DFT results

1. diamond cubic silicon, Au_Si–O_i complex, net spin 1 μB at charge 0 and 0 μB at charge -1: HISS (remark: such values missed their lab check) Franck–Condon shift dFC in charge state 0, from the geometry of charge state -1 0.15 eV, Huang–Rhys factor on the q = 0 potential energy surface, starting from the q = -1 structure 7.3, effective phonon energy at charge 0, 0/-1 configuration coordinate 20 meV, Franck–Condon shift dFC in charge state -1, from the geometry of charge state 0 0.14 eV, Huang–Rhys factor on the q = -1 potential energy surface, starting from the q = 0 structure 7.1, effective phonon energy at charge -1, 0/-1 configuration coordinate 19 meV
2. rutile SnO2 (space group P42/mnm), N on O's site, net spin 0 μB at charge +5 and 1 μB at charge +4: HISS (remark: it has rearranged away from the named sites; the same atoms are lower as another defect; an unsure charge correction; such values missed their lab check) Franck–Condon shift dFC in charge state +5, from the geometry of charge state +4 1.72 eV, Huang–Rhys factor on the q = +5 potential energy surface, starting from the q = +4 structure 53, effective phonon energy at charge +5, +5/+4 configuration coordinate 29 meV, Franck–Condon shift dFC in charge state +4, from the geometry of charge state +5 1.77 eV, Huang–Rhys factor on the q = +4 potential energy surface, starting from the q = +5 structure 53, effective phonon energy at charge +4, +5/+4 configuration coordinate 30 meV